Task: estimate the PET-OMat-S (machine-learned potential) result for SrCu2O2 (I41/amd) (+3% biaxial strain in the (001) plane).
Answer: volume per atom 15.6 Å³ per atom

Task: estimate the PET-OMat-S (machine-learned potential) result for full-Heusler TaFe2Al (Fm-3m).
Answer: volume per atom 12.9 Å³ per atom